We ran PBEsol ΔSCF on r2SCAN+rVV10 geometries on an O atom (in C2F3O2; bonded to C, and to Zn of the surface; one of 2 alike) of the adsorbed product of the step OH* + CF3COOH → O2CCF3* + H2O on hydroxyl-terminated wurtzite ZnO(0001) with bridging OH at a surface density of 5.6 nm⁻² (at a coverage of 0.92/nm²) (remark: its lab check passed, but had no case like this; the slab has an unscreened polarization field; the slab's own field lowers the top's lines by roughly 0.2 eV against the substrate's; the product may have lower forms) and found that its O 1s core ionization energy (relative to the vacuum level of the surface with no adsorbate, calibrated using one experimental peak) is 535.68 eV and its oxygen 1s core-electron binding energy shift (ΔCEBE) from the same level in the substrate is 2.15 eV.
We ran LAK ΔSCF on r2SCAN geometries on an O atom (bonded to 1 Al at 1.84 Å, 1 Hf at 1.95 Å and 1 Ti at 2.07 Å; 1.3 Å outside the electrode's outer plane) in a stack of HfO2 (amorphous) contacted on both sides by Ti3AlC(001) (remark: atoms' shifts narrowly missed their lab check; one small model of the interface; the stack's own moments are left out; the oxide's binding energies are probably too high) and found that its XPS binding energy of O 1s with respect to the Fermi level, calibrated to a single experimental line is 530.74 eV.